Calculated properties

Formula & Space group & Case & Theory & Remark & Result \\
\hline
W & Im-3m & randomly placed Al atoms on W sites, 3.0 per 100 lattice sites & DFT (PBEsol) & - & closest Al···Al contact 2.74 Å; smallest separation between any aluminum atom and its nearest tungsten neighbour 2.72 Å; closest W···W contact 2.67 Å \\
hexagonal Ti$_{3}$Al (trititanium aluminide) & P6$_{3}$/mmc & random distribution of titanium vacancies, 8% of Ti sites, equivalent to 6.2 per 100 total lattice sites & DFT (PBEsol) & - & closest Al···Al contact 3.39 Å; smallest separation between any aluminum atom and its nearest titanium neighbour 2.67 Å; closest Ti···Ti contact 2.64 Å \\
tetragonal TiAl (titanium aluminide) & P4/mmm & random distribution of aluminum vacancies, 6% of Al sites, equivalent to 2.9 per 100 total lattice sites & DFT (PBEsol) & - & closest Al···Al contact 2.76 Å; smallest separation between any aluminum atom and its nearest titanium neighbour 2.77 Å; closest Ti···Ti contact 2.77 Å \\
amorphous Ta$_{36}$Al$_{24}$N$_{40}$ (a-Ta$_{36}$Al$_{24}$N$_{40}$) & - & formed by rapid cooling of the melt & DFT (PBEsol) & a learned potential made the glass & smallest distance between two aluminum atoms 2.50 Å; min. Al-to-Ta NN distance 2.51 Å; min. Al-to-N NN distance 1.79 Å; smallest distance between two tantalum atoms 2.66 Å; min. Ta-to-N NN distance 1.93 Å; smallest distance between two nitrogen atoms 2.41 Å \\
cubic Mo$_{3}$Al & Pm$\bar{3}$n & random distribution of Al on the Mo sublattice, 4% of Mo sites, equivalent to 3.1 per 100 total lattice sites & DFT (PBEsol) & - & closest Al···Al contact 2.51 Å; smallest separation between any aluminum atom and its nearest molybdenum neighbour 2.47 Å; closest Mo···Mo contact 2.34 Å \\
IrAl & Pm-3m & randomly placed Al vacancies, 11.8 per 100 lattice sites, or 24% of the Al sites & DFT (PBEsol) & - & closest Al···Al contact 2.69 Å; smallest separation between any aluminum atom and its nearest iridium neighbour 2.43 Å; closest Ir···Ir contact 2.42 Å \\
Ta & Im-3m & randomly placed Al atoms on Ta sites, 3.0 per 100 lattice sites & DFT (PBEsol) & - & closest Al···Al contact 2.89 Å; smallest separation between any aluminum atom and its nearest tantalum neighbour 2.82 Å; closest Ta···Ta contact 2.78 Å \\
cubic HfN (hafnium nitride) & Fm$\bar{3}$m & random distribution of Al on the Hf sublattice, 24% of Hf sites, equivalent to 12.0 per 100 total lattice sites & DFT (PBEsol) & - & closest Al···Al contact 2.94 Å; smallest separation between any aluminum atom and its nearest hafnium neighbour 3.03 Å; smallest separation between any aluminum atom and its nearest nitrogen neighbour 2.01 Å; closest Hf···Hf contact 3.05 Å; smallest separation between any hafnium atom and its nearest nitrogen neighbour 2.17 Å; closest N···N contact 2.77 Å \\
AuAl & P21/m & randomly placed Al vacancies, 6.0 per 100 lattice sites, or 12% of the Al sites & DFT (PBEsol) & the perfect host distorts too; a cell changed shape, which a film might not allow & closest Al···Al contact 2.78 Å; smallest separation between any aluminum atom and its nearest gold neighbour 2.48 Å; closest Au···Au contact 2.76 Å \\
RhAl & Pm-3m & antisite disorder, long-range order parameter 0.51, where 1 is ordered and 0 random & DFT (PBEsol) & the lattice partly rebuilt itself on relaxing; a cell changed shape, which a film might not allow; not fully relaxed & closest Al···Al contact 2.52 Å; smallest separation between any aluminum atom and its nearest rhodium neighbour 2.34 Å; closest Rh···Rh contact 2.52 Å \\
W2N & I41/amd & randomly placed Al atoms on W sites, 6.2 per 100 lattice sites, or 9% of the W sites & DFT (PBEsol) & - & closest Al···Al contact 2.77 Å; smallest separation between any aluminum atom and its nearest nitrogen neighbour 1.96 Å; smallest separation between any aluminum atom and its nearest tungsten neighbour 2.62 Å; closest N···N contact 2.75 Å; smallest separation between any nitrogen atom and its nearest tungsten neighbour 2.05 Å; closest W···W contact 2.60 Å \\
amorphous HfAl & - & melt-quenched & DFT (PBEsol) & a learned potential made the glass & smallest distance between two aluminum atoms 2.46 Å; min. Al-to-Hf NN distance 2.62 Å; smallest distance between two hafnium atoms 2.66 Å \\
CuAl & C2/m & antisite disorder, long-range order parameter 0.90, where 1 is ordered and 0 random & DFT (PBEsol) & - & closest Al···Al contact 2.51 Å; smallest separation between any aluminum atom and its nearest copper neighbour 2.32 Å; closest Cu···Cu contact 2.38 Å \\
cubic PtAl & P2$_{1}$3 & random distribution of aluminum vacancies, 12% of Al sites, equivalent to 6.2 per 100 total lattice sites & DFT (PBEsol) & - & closest Al···Al contact 2.85 Å; smallest separation between any aluminum atom and its nearest platinum neighbour 2.47 Å; closest Pt···Pt contact 2.79 Å \\
hexagonal Ru (ruthenium) & P6$_{3}$/mmc & random distribution of Al on the Ru sublattice, concentration of 3.1 per 100 host sites & DFT (PBEsol) & - & closest Al···Al contact 2.70 Å; smallest separation between any aluminum atom and its nearest ruthenium neighbour 2.62 Å; closest Ru···Ru contact 2.58 Å \\
RuAl & Pm-3m & randomly placed Ru atoms on Al sites, 11.8 per 100 lattice sites, or 24% of the Al sites & DFT (PBEsol) & - & closest Al···Al contact 2.81 Å; smallest separation between any aluminum atom and its nearest ruthenium neighbour 2.46 Å; closest Ru···Ru contact 2.46 Å \\
Re2Al & I4/mmm & randomly placed Re atoms on Al sites, 6.2 per 100 lattice sites, or 19% of the Al sites & DFT (PBEsol) & - & closest Al···Al contact 2.82 Å; smallest separation between any aluminum atom and its nearest rhenium neighbour 2.51 Å; closest Re···Re contact 2.54 Å \\
TiN & Fm-3m & randomly placed Al atoms on Ti sites, 5.8 per 100 lattice sites, or 12% of the Ti sites & DFT (PBEsol) & - & closest Al···Al contact 2.89 Å; smallest separation between any aluminum atom and its nearest titanium neighbour 2.95 Å; smallest separation between any aluminum atom and its nearest nitrogen neighbour 2.00 Å; closest Ti···Ti contact 2.90 Å; smallest separation between any titanium atom and its nearest nitrogen neighbour 2.04 Å; closest N···N contact 2.78 Å \\